First-principles data

Crystal & Symmetry & Functional & Result \\
\hline
BaPtTeS6 & P-31c & SCAN0 & computed band gap Eg 2.44 eV \\
Cs3Rb2AuSbP & R3m & PET-OMAD-S (machine-learned potential) & GH 8.00 GPa; Young's modulus E in the Hill approximation 20.71 GPa; elastic stiffness c11 29.25 GPa; elastic stiffness c12 14.81 GPa; elastic stiffness c13 5.28 GPa; elastic stiffness c33 41.71 GPa \\
K2BiSbO4 & C2 & MACE-MPA-0+D3(BJ) (machine-learned potential) & lowest optical-branch frequency at the BZ center (negative for an imaginary mode) 74.32 cm^-1 \\
W2Fe3Sb & P6_3/mmc & PET-OMat-S (machine-learned potential) & lowest optical-branch frequency at the BZ center (negative for an imaginary mode) 44.77 cm^-1 \\